Simulation summary

Ni4GeSi3 [R3], -2.4% biaxial strain in the (0001) plane; PET-OMat-S (machine-learned potential); atomic volume: 11.7 Å³/atom